First-principles data

[HSE06] Cu2La4O (I4/mmm) (remark: doubtful: it includes the strain energy of another functional's geometry): ΔHf = -0.89 eV atom⁻¹
[r2SCAN] Sn2Ga3NiY3 (P-62m): ΔHf = -0.68 eV atom⁻¹
[PBEsol] Ag2Pt3 (P-3m1): ΔHf = -0.01 eV atom⁻¹
[HSE06] BaSrSi3 (Amm2) (remark: doubtful: it includes the strain energy of another functional's geometry): ΔHf = -0.38 eV atom⁻¹